First-principles data

We ran r2SCAN on AgCuF₃ [I4/mmm, No. 139] and found that its electron density-of-states effective mass is 1.3 mₑ, its effective density of states in the conduction band at 300 K is 3.8e+19 per cm³, its ΔE to next CB (same spin) is 1.90 eV, its separation between the spin-up and spin-down conduction band minima is 0.33 eV, its effective mass (holes) is 1.5 mₑ and its mh* (DOS) is 3.0 mₑ.
When Kurrol's salt KPO₃ is calculated with r2SCAN, the electron density-of-states effective mass is 0.55 mₑ, the effective density of states in the conduction band at 300 K is 1e+19 per cm³, the gap to the next-higher conduction band is 0.82 eV, the effective mass (holes) is 30 mₑ, the mh* (DOS) is 17 mₑ and the VB effective density of states at 300 K is 1.7e+21 per cm³.